Calculated properties

Hf2ZrCN2 (Immm) was studied in GGA-PBEsol, where its cell volume per atom equals 11.8 Å³/atom.

Within HSE, the Fe-Al-Ga compound Fe9AlGa2 (P-3m1, no. 164) is found to have a cell volume per atom of 13.0 Å³/atom.

Within GGA-PBEsol, BeZn3TeS3 (R3m) is found to have a cell volume per atom of 19.9 Å³/atom.

La2LuScO6 (P-6m2) was studied in r2SCAN+D3(BJ)-ATM, where its cell volume per atom equals 15.5 Å³/atom.